With evGW@r2SCAN, we obtain for Ca$_{2}$CdPBi (Cmc2$_{1}$) (under uniaxial strain of -1.5% in the [100] direction) a theoretical smallest direct gap of 1.098 eV.
With v2-sregTM, we obtain for Al$_{2}$Hf$_{2}$O$_{7}$ (C2/m) a theoretical smallest direct gap of 3.756 eV.